1. GaBP2 in P-4m2: r2SCAN (remark: doubtful: it includes the strain energy of another functional's geometry) enthalpy of mixing ΔH_mix from the F-43m end members GaP and BP 237.6 meV atom⁻¹